Simulation summary

Compound  Symmetry  Case  Method  Density of states within about 0.4 eV of the Fermi level [states/eV per atom]
triclinic YRuAl11  #2  neutral yttrium-on-aluminum antisite defect (next to 10 Al), 26-atom cell  DFT-HSE06  0.352
Ba2S  P4/nmm  neutral S interstitial, 24-atom cell  rev-vdW-DF2  0.798
orthorhombic W2NiB2  #71  carbon-for-boron substitution, 1 in 14  DFT-PBEsol  0.316
tetragonal WPd6In  #123  neutral tungsten vacancy, 32-atom cell  vdW-DF3-opt2  0.460